one-shot HSE06 on r2SCAN+rVV10 orbitals and geometries run on free-standing HfO2 slab (parent phase: monoclinic P21/c, orientation: (-101), cation layers: 6), bare (remark: not checked against measurements; the k-mesh can miss a band edge) finished: average ionization potential of the two surfaces = 7.55 eV, E_vac − E_CBM averaged over both faces = 1.51 eV, computed band gap E_g (counting any surface states) = 6.04 eV
DD-RSH-CAM run on C40 moly disilicide, interstitial boron (remark: an unsure finite-size correction; a lower state may be missing; a charge may not be stable; this method missed its lab check on levels) finished: zero-phonon line (ZPL) for hole capture at q = +2 = 0.20 eV, Franck–Condon shift for hole capture at charge +2 = 0.08 eV
PBEsol run on Ni2Si [Pnma], Cu on Ni's site, the 4c Ni site whose nearest neighbor is Si at 2.29 Å (remark: not checked against measurements) finished: formation energy above that of the most favorable Cu site, at the Ni-rich extreme where the formation energy of a native defect falls to zero = 1.11 eV, formation energy above that of the most favorable Cu site, at the Si-rich extreme where the formation energy of a native defect falls to zero = 0.13 eV, formation energy above that of the most favorable Cu site, for chemical potentials at the middle of their allowed range = 0.13 eV
HSE06 ΔSCF run on Al2O3-covered Al0.25Ga0.75N(0001), O atom (bonded to 3 Al at 1.75 to 1.83 Å; 2.4 Å from the defect's centre; 1.3 Å into the amorphous Al2O3 from the interface at the N face (000-1) of Al0.25Ga0.75N) at an O vacancy (charge 0; 2.9 Å into the amorphous Al2O3 from the interface at the N face (000-1) of Al0.25Ga0.75N) in a stack (remark: atoms' shifts narrowly missed their lab check; one small model of the interface; the glass has partly ordered) finished: ΔBE(O 1s) vs. the interior mean of defect-free amorphous Al2O3 = 0.62 eV
r2SCAN + harmonic transition-state theory run on an O vacancy near the interface of Al2O3 on Ge(001), 0.4 Å into the amorphous Al2O3 from interface 1, the upper (001) face of Ge against Al2O3, total charge +1, reaction: H in the O vacancy → the vacancy + H on a nearby anion (remark: one path at one site in one model; an end point may not be fully relaxed; may include a change elsewhere in the stack; the products have a lower arrangement; only H's modes are counted, with one too many at the saddle; no tunnelling; not checked against measurements) finished: deuterium kinetic isotope effect (k_H/k_D) for the backward reaction at 125 °C = 1.1, deuterium kinetic isotope effect (k_H/k_D) for the backward reaction at 400 °C = 1.1
rev-vdW-DF2 run on SiF2 on the Ru/Si-terminated CsCl-type RuSi(110) surface finished: minimum bond length from adsorbed-species silicon to surface ruthenium = 2.42 Å, minimum Si(ads)-Si(surf) bond distance = 2.91 Å, r(F–Si) within the adsorbate = 1.61 Å
optB88-vdW//rev-vdW-DF2 run on reaction Mo(PhEt)2* → Mo(cyclo[C(CHCH3)CHCHCHCHCH])(PhEt)* + H* on Mo(110) precovered with 4.6 O per nm², 1.75 nm² cell, PhEt: ethylbenzene (remark: the same calculation in rev-vdW-DF2 missed its lab check on clean surfaces' barriers) finished: E_TS − E_IS, with the adsorbed reactant as initial state = 0.33 eV, change in transition-state energy from the clean surface, with both energies relative to the gas = 0.16 eV
PBEsol run on Cu [Fm-3m], (221) surface, unreconstructed, vicinal to (111) (remark: not checked against measurements) finished: surface energy = 1.81 J/m^2 [measured: Cu (Fm-3m): mean surface energy 1.65 J/m² (solid-vapour)]
transition-state theory on optB88-vdW//r2SCAN+rVV10 run on clean TiN(100) surface, reaction Mo(PhEt)2 → C16H19Mo* + H* (by C-H scission, on the surface's metal atoms; Mo(PhEt)2 = bis(ethylbenzene)molybdenum) at a full inhibitor layer of trimethoxy(propyl)silane (bound by Si(nPr)(OMe)3 → SiC5H13O2* + CH3O*; 1.7 per nm²), 1.78 nm² cell, gas at 10 Pa (remark: not checked against measurements; an unconfirmed saddle; assumes that the H is carried off; with estimated vibrations) finished: lg(r_net / s⁻¹) per site, competing pathways excluded, T = 150 °C = -17.2, lg(r_net / s⁻¹) per site, competing pathways excluded, T = 250 °C = -14.2, lg(r_net / s⁻¹) per site, competing pathways excluded, T = 350 °C = -12.2
PBE0-D3(BJ) run on gas-phase reaction ZnMe(NC4H8) → ZnMe + NC4H8, NC4H8: pyrrolidino (remark: not checked against measurements) finished: ΔH_diss(298 K) of the bond = 266.5 kJ mol⁻¹, entropy of reaction, ΔS_rxn (T = 298 K, P = 1 bar) = 154 J/(mol K)
HSE06 run on MgO (magnesium monoxide) [#225], substitutional yttrium on the magnesium site, in its lowest form at each charge (remark: not checked against measurements) finished: one third of the trace of the isotropic elastic dipole tensor, Tr(P)/3, in the +1 charge state with the Fermi energy at the valence-band edge (positive if the defect expands the lattice) = 13.1 eV
ωB97M(2)//PBE0-D3(BJ) run on gas-phase reaction CH3CH2I → C2H4 + HI (remark: not checked against measurements) finished: 298 K enthalpy of reaction = 92.8 kJ mol⁻¹
r2SCAN+rVV10 run on V/N co-substituted rutile TiO2 (1 Ti-site V and 1 O-site N per 8 f.u.), lowest arrangement found, stress-free, space group Cm (remark: not checked against measurements) finished: average V bond length = 1.821 Å, shortest bond distance involving vanadium = 1.643 Å, ECN of V = 4.3, greatest distance of any V atom from its ideal site = 0.27 Å, average Ti bond length = 1.949 Å, shortest bond distance involving titanium = 1.842 Å
B2GP-PLYP-D3(BJ)//ωB97X-D3(BJ) run on gas-phase dissociative ionization e⁻ + Sn(CH2Ph)Cl3 → Sn(CH2Ph)Cl2⁺ + Cl + 2 e⁻ (remark: not checked against measurements) finished: reaction threshold energy from thermochemistry at 0 K = 11.03 eV
LC-ωPBE-D3(BJ)/SMD//B3LYP-D4 run on cleavage of the Sn–O bond by aqueous F⁻ in the Sn(OH)3-OSn(OH)3 cluster model of SnO2, 3 further explicit waters, etchant at 1 mol/L, a path on which the metal first binds the new group (remark: this method missed its lab check; the change with temperature is unreliable; another path, with a much lower barrier, may be taken instead; the metal has fewer neighbors than in many solids, so may react far more easily than its film; the metal may hold too few waters; ωB97M-V's barriers on metals are below measured ones; forms with a further bridge, which can be much lower, were left out) finished: decadic logarithm of the Eyring–Polanyi rate per bond in s⁻¹ at 80 °C with etchant at 1 mol dm⁻³ = 7.0
PBE0-D3(BJ)//ωB97X-D3(BJ) run on dipolar dissociation (DD) channel e + V(O)H2 → O⁻ + [VH2]⁺ + e (gas phase, rearranged cation) (remark: not checked against measurements) finished: reaction threshold energy from thermochemistry at 0 K = 11.41 eV